InAlN2 (Pna21), Zr on Al's site
functional: a hydrogen-like model (on r²SCAN+rVV10's band mass)
remark: a hydrogen-like estimate
Zr's donor level below the conduction-band bottom: 0.03 eV
defect's deepest level, from the nearer band edge: 0.03 eV